According to DFT-r2SCAN, trigonal SnVS2Se2 [P-3m1, no. 164] has a D(E) averaged from about 0.4 eV below to about 0.4 eV above E_F of 0.315 states/eV per atom, a spin polarization P close to the Fermi level of 82.42 % and a maximum spin magnetic moment on a single atom of 1.377 μB.
According to MACE-MPA-0 (machine-learned potential), a (10-11)-oriented rhombohedral Sn4AuCo2 surface [R-3m, no. 166] (10.7 Å thin film) has a surface energy per unit area of 0.8 J/m^2.